DFT results

DFT (LDA) gives HfTi4S4Se6 (space group P3m1) (-3.6% uniaxial strain along [1-100], other dimensions held) a density of states N(E) averaged over approximately E$_{F}$ ± 0.4 eV of 0.348 states/eV per atom.